First-principles data

We ran r²SCAN on Ba8Mn8O21 (barium manganese oxide) [Pm, no. 6] and found that its formation energy from the elements is -2.60 eV/atom. When Sr2CuSi (strontium copper silicide) [P2_1/m, no. 11] is calculated with r²SCAN, the formation energy from the elements is -0.30 eV/atom. In the lab, CaZn2 (Imma) shows a formation enthalpy of -22.5 kcal/mol (298 K). When CaZn2 intermetallic [P6_3/mmc, no. 194] is calculated with GGA-PBEsol, the formation energy from the elements is -0.28 eV/atom. We ran r²SCAN+rVV10 on HgCdTeSe [R3m] and found that its formation energy from the elements is -0.40 eV/atom. In experiments on Mg3Hg (phase not stated), the formation enthalpy is -84.5 kJ/mol, or -0.219 eV/atom (298 K, Knudsen effusion mass spectrometry). When Mg3Hg intermetallic [P6_3/mmc, no. 194] is calculated with r²SCAN, the formation energy from the elements is -0.15 eV/atom. We ran r²SCAN on VCo2Ni [R-3m] and found that its formation energy from the elements is -0.11 eV/atom. We ran r²SCAN on L10 MnIr [P4/mmm] and found that its formation energy from the elements is -0.47 eV/atom. We ran r²SCAN on C15 Os2La [Fd-3m, no. 227] and found that its formation energy from the elements is -0.03 eV/atom. We ran r²SCAN on Mg2AsF [Pmmn, no. 59] and found that its formation energy from the elements is -1.79 eV/atom. When K2PtTe2 [Immm] is calculated with HSE06+D3, the formation energy from the elements is -0.94 eV/atom. When RbZnBi intermetallic [P6_3/mmc, no. 194] is calculated with MS2, the formation energy from the elements is -0.23 eV/atom. When CoC6O2N6H8 [C2/m, no. 12] is calculated with r²SCAN+rVV10, the formation energy from the elements is -0.12 eV/atom.